According to r2SCAN+SOC, Ti₄AlSnC₂ (P6̄m2) has a formation enthalpy of -0.83 eV atom⁻¹.
According to LDA, Cd6Se3STe2 (C2) (remark: doubtful: it includes the strain energy of another functional's geometry) has a formation enthalpy of -0.47 eV atom⁻¹.
According to r2SCAN+rVV10, AlB₂N₃ (Cm) (under 2.5 GPa) has a softest optical mode frequency at q = 0 (negative if unstable) of 155.7 cm^-1, a lattice thermal conductivity (κ_xx + κ_yy + κ_zz)/3 at 300 K of 187.6 W/mK and an average lattice thermal conductivity of the isotopically pure crystal at 300 K of 196.5 W/mK.
At the PBEsol level, BaSi2 (P6/mmm) (-3% biaxial strain in the (11-20) plane, other dimensions held) shows a density of states within about 0.2 eV of the Fermi energy of 0.513 states/eV per atom, a mean carrier speed at the Fermi energy of 5.414 10⁵ m/s and an average in-plane stress (tensile positive) of -4.786 GPa.
At the HSE06 level, ScAgCuIn (F4̄3m) (-2% equibiaxial strain in (001)) shows a theoretical band gap of 0.00 eV.
According to MACE-MPA-0 (machine-learned potential), Nb₆CN₂ (P3̄1m) has a polycrystalline shear modulus in the Voigt-Reuss-Hill approximation of 74.98 GPa, a VRH Young's modulus of 204.8 GPa, an elastic stiffness c11 of 362.2 GPa, an elastic stiffness c12 of 189.5 GPa, an elastic stiffness c13 of 208.9 GPa and an elastic stiffness c33 of 345.7 GPa.
At the BEEF-vdW level, In2GaAlP4 (P3m1) shows a formation enthalpy of -0.34 eV atom⁻¹.
According to BEEF-vdW, Pt₃Cu₂Ga (P2/m) has an atomic volume of 14.4 Å³ per atom.